DFT results

Q: What does r²SCAN on HSE06 geometries give for the Sc-Mg pair (ScHf–MgHf) in hafnium dioxide [Pca2$_1$] (charge 0, spin 1/2, about C1 symmetry, nucleus: Sc with 6 O at 2.02 to 2.26 Å, part of the defect, 4.17 Å from the atom with the most spin) (remark: a lower, rearranged state exists; the electron may be partly the host's own)?
A: The net spin on the atom (in its Voronoi cell) is 0.000 electrons.

Q: What does r²SCAN on HSE06 geometries give for the C-As pair ($\mathrm{C_{i}}$–$\mathrm{As_{C}}$) in carbon [Fd$\bar{3}$m] (charge +2, spin 1/2, about Cs symmetry, nucleus: C with 4 C at 1.52 to 1.55 Å, 2.29 Å from the atom with the most spin, mean of 2 alike)?
A: The net spin on the atom (in its Voronoi cell) is 0.038 electrons.

Task: estimate the PBEsol on HSE06 geometries result for the H-Si pair ($\mathrm{H_{i}}$–$\mathrm{Si_{In}}$) in indium(III) phosphide (charge +1, spin 1/2, about C3v symmetry, nucleus: P with 1 H at 1.58 Å and 3 In at 2.55 Å, with the most spin) (remark: this charge is never the stable one).
Answer: net spin on the atom (in its Voronoi cell) 0.261 electrons

Task: estimate the DD-PBE0 on HSE06 geometries result for the O-Hf pair ($\mathrm{O_{i}}$–$\mathrm{Hf_{Y}}$) in C-type yttrium(III) oxide (charge 0, spin 1/2, on the Y site with 6 O at a mean 2.28 Å, about C1 symmetry, nucleus: Hf with 7 O at 2.11 to 2.23 Å, part of the defect, 2.11 Å from the atom with the most spin) (remark: this charge is never the stable one).
Answer: net spin on the atom (in its Voronoi cell) -0.015 electrons

Q: What does PBEsol on HSE06 geometries give for a vanadium dopant on a Zr site in monoclinic zirconium oxide [P2$_1$/c] (charge -1, spin 1, about C1 symmetry, nucleus: V with 7 O at 2.02 to 2.33 Å, part of the defect and with the most spin)?
A: The net spin on the atom (in its Voronoi cell) is 1.822 electrons.

Q: What does DD-PBE0 on HSE06 geometries give for the Zn-Li pair (ZnGa–LiGa) in monoclinic gallia (charge 0, spin 1/2, on the Ga site with 4 O at a mean 1.84 Å and the Ga site with 4 O at a mean 1.84 Å, about C1 symmetry, nucleus: Ga with 6 O at 1.96 to 2.09 Å, 3.28 Å from the atom with the most spin)?
A: The net spin on the atom (in its Voronoi cell) is -0.002 electrons.

Task: estimate the r²SCAN on HSE06 geometries result for the Ga-B pair (GaSi–BSi) in 4H-silicon carbide (4H polytype, charge -1, spin 1/2, on the hexagonal site of Si and the hexagonal site of Si, about C1 symmetry, nucleus: C with 1 B at 1.67 Å, 2 Si at 1.89 Å and 1 Ga at 2.15 Å, with the most spin).
Answer: net spin on the atom (in its Voronoi cell) 0.342 electrons

Q: What does HSE06 give for the Hf-Hf pair (HfAl–HfAl) in theta-aluminium oxide (charge +1, spin 1/2, on the Al site with 6 O at a mean 1.93 Å and the Al site with 6 O at a mean 1.93 Å, about Cs symmetry, nucleus: Hf with 6 O at 2.02 to 2.15 Å, part of the defect and with the most spin, mean of 2 alike)?
A: The net spin on the atom (in its Voronoi cell) is 0.344 electrons, the net s spin on the atom (in its PAW sphere) is 0.002 electrons, the net p spin on the atom (in its PAW sphere) is 0.005 electrons and the net d spin on the atom (in its PAW sphere) is 0.315 electrons.

Q: What does PBEsol on HSE06 geometries give for the Ti-P pair (TiHf–PSi) in hafnon (hafnium orthosilicate) (charge -3, spin 1, about C1 symmetry, nucleus: P with 3 O at 1.56 to 1.60 Å and 1 Si at 2.33 Å, part of the defect, 2.88 Å from the atom with the most spin)?
A: The net spin on the atom (in its Voronoi cell) is 0.018 electrons.

Task: estimate the PBEsol on HSE06 geometries result for the vacancy-F pair (VO–FO) in zircon (ZrSiO$_4$) (charge -2, spin 1/2, about Cs symmetry, nucleus: Si with 2 O at 1.73 Å and 1 Zr at 2.52 Å, 2.52 Å from the atom with the most spin).
Answer: net spin on the atom (in its Voronoi cell) 0.184 electrons

Q: What does r²SCAN on HSE06 geometries give for the Te-Sb pair (TeSi–SbSi) in silicon (charge 0, spin 1/2, about C3v symmetry, nucleus: Te with 3 Si at 2.56 to 2.57 Å and 1 Sb at 3.25 Å, part of the defect, 2.56 Å from the atom with the most spin) (remark: the cell is far too small for this state)?
A: The net spin on the atom (in its Voronoi cell) is 0.021 electrons.

Q: What does DD-PBE0 on HSE06 geometries give for interstitial Cr in diamond-cubic Ge [Fd-3m] (at the measured lattice, charge +1, spin 5/2, about Td symmetry, nucleus: Ge with 4 Ge at 2.43 to 2.51 Å and 1 Cr at 2.58 Å, 2.58 Å from the atom with the most spin, mean of 4 alike)?
A: The net spin on the atom (in its Voronoi cell) is 0.067 electrons.

Q: What does HSE06 give for Ga on the P site (GaP) in gallium(III) phosphide (charge -1, spin 1/2, about Cs symmetry, nucleus: Ga with 1 Ga at 2.36 Å and 3 P at 2.36 to 2.40 Å, 2.36 Å from the atom with the most spin, mean of 2 alike)?
A: The net spin on the atom (in its Voronoi cell) is 0.033 electrons, the net s spin on the atom (in its PAW sphere) is 0.005 electrons, the net p spin on the atom (in its PAW sphere) is 0.019 electrons and the net d spin on the atom (in its PAW sphere) is 0.007 electrons.

Q: What does HSE06 give for Mg on B's site in BN [F-43m] (charge 0, spin 1/2, about C3v symmetry, nucleus: B with 4 N at 1.50 to 1.59 Å, 3.23 Å from the atom with the most spin, mean of 6 alike)?
A: The net spin on the atom (in its Voronoi cell) is -0.001 electrons and the net p spin on the atom (in its PAW sphere) is -0.001 electrons.

Task: estimate the r²SCAN on HSE06 geometries result for a Re dopant on a Si site (ReSi) in beta-silicon nitride (charge 0, spin 1/2, about Cs symmetry, nucleus: Re with 5 N at 1.89 to 2.58 Å, part of the defect and with the most spin).
Answer: net spin on the atom (in its Voronoi cell) 0.691 electrons

Q: What does r²SCAN on HSE06 geometries give for Zn on La's site in hexagonal La2O3 [P-3m1] (charge +2, spin 3/2, about C3v symmetry, nucleus: La with 7 O at 2.30 to 2.70 Å, 2.7 Å from the atom with the most spin, mean of 3 alike) (remark: a lower, rearranged state exists; the ground state is unsure)?
A: The net spin on the atom (in its Voronoi cell) is 0.011 electrons.

Task: estimate the r²SCAN on HSE06 geometries result for Se on As's site next to a vacancy of Ga in zinc-blende GaAs [F-43m] (charge 0, spin 1, about Cs symmetry, nucleus: Ga with 4 As at 2.44 to 2.47 Å, 2.44 Å from the atom with the most spin, mean of 2 alike) (remark: the ground state is unsure).
Answer: net spin on the atom (in its Voronoi cell) 0.011 electrons

Task: estimate the PBEsol on HSE06 geometries result for a Sc dopant on a Hf site (ScHf) in HZO [Pc] (polar orthorhombic phase, Hf and Zr in alternate (001) planes, charge 0, spin 1/2, about C1 symmetry, nucleus: Sc with 7 O at 2.11 to 2.32 Å, part of the defect, 2.16 Å from the atom with the most spin) (remark: a lower, rearranged state exists).
Answer: net spin on the atom (in its Voronoi cell) -0.010 electrons

Task: estimate the PBEsol on HSE06 geometries result for the Sc-Fe pair (ScGa–FeGa) in gallium(III) nitride (charge 0, spin 5/2, about C1 symmetry, nucleus: Ga with 4 N at 1.94 to 1.95 Å, 3.21 Å from the atom with the most spin).
Answer: net spin on the atom (in its Voronoi cell) 0.014 electrons

Q: What does DD-PBE0 on HSE06 geometries give for an Au dopant on a Sn site (AuSn) in rutile stannic oxide (charge 0, spin 1/2, about C2h symmetry, nucleus: Sn with 6 O at 2.05 to 2.09 Å, 3.71 Å from the atom with the most spin, mean of 4 alike)?
A: The net spin on the atom (in its Voronoi cell) is 0.001 electrons.